Simulation summary

revPBE gives orthorhombic GeS in Pnma (biaxial ε$_{∥}$ = +2.4%, (100) plane) an electron band mass of 0.31 m₀.

optB88-vdW predicts that ZnSiN$_{2}$ in R$\bar{3}$m has an electron band mass of 0.42 m₀.

LDA gives NbYO$_{4}$ in P$\bar{4}$m2 (pressurized to 4 GPa) (remark: doubtful) an electron band mass of 0.54 m₀.

PBE+D3(BJ) predicts that ordered AlAs$_{0.5}$Sb$_{0.5}$ in P3m1 (uniaxially strained by +2% along [0001]) has an electron band mass of 0.10 m₀.

PBEsol predicts that ordered AlP$_{0.75}$As$_{0.25}$ in Pm (remark: doubtful) has an electron band mass of 0.32 m₀.

PBEsol predicts that H$_{2}$CuSiO$_{4}$ in Pm (remark: doubtful) has an electron band mass of 3.85 m₀.

LDA gives Al$_{2}$Ga$_{2}$SbPAs$_{2}$ in Aem2 (biaxial ε$_{∥}$ = -3%, (010) plane) an electron band mass of 0.14 m₀.

PBEsol predicts that Mg$_{4}$Si$_{3}$GeN$_{8}$ in P1 has an electron band mass of 0.33 m₀.

PBE gives ordered ZnSe$_{0.4}$Te$_{0.6}$ in R3m (biaxial ε$_{∥}$ = -1%, (10$\bar{1}$0) plane) an electron band mass of 0.08 m₀.

PBEsol predicts that SiO2 in Ima2 has an electron band mass of 0.60 m₀. Experimentally, SiO2 (amorphous) has an electron mass of 0.5 m_e (film, tunnelling effective mass, thermally grown thin oxide, Fowler-Nordheim tunnelling).

TPSS predicts that cubic ZrCaO$_{3}$ in Pm$\bar{3}$m has an electron band mass of 0.52 m₀.

r2SCAN gives karrooite (Ti$_{2}$MgO$_{5}$) (biaxial ε$_{∥}$ = +1%, (100) plane) (remark: doubtful) an electron band mass of 1.95 m₀.

PBE gives TaSbO$_{5}$ in I4mm an electron band mass of 0.87 m₀.

PBE gives cassiterite (SnO$_{2}$) (biaxial ε$_{∥}$ = +1.6%, (001) plane) an electron band mass of 0.17 m₀. Experiment gives unstrained SnO2 (P42/mnm) an electron mass of 0.3 m_e (density-of-states).

PBEsol predicts that ordered Ge$_{1.5}$Si$_{1.5}$N$_{4}$ in Cc has an electron band mass of 0.38 m₀.

r2SCAN gives Re$_{2}$AuCuO$_{8}$ in I$\bar{4}$ an electron band mass of 1.18 m₀.